Simulation summary

Y2Be2O5 (P-1, no. 2)
functional: PBE0
theoretical least direct gap: 6.62 eV
theoretical band gap with spin-orbit coupling: 6.43 eV
density: 4.09 g/cm³
energy above competing phases: 97 meV/atom

aluminium tantalate (AlTaO4) (P-421m, no. 113)
functional: r2SCAN
bulk modulus: 240 GPa

pyrochlore lanthanum hafnium oxide
functional: PBEsol
bulk modulus: 174 GPa

Ir3Si (I4/mcm, no. 140)
functional: BEEF-vdW
volume: 14 Å³ per atom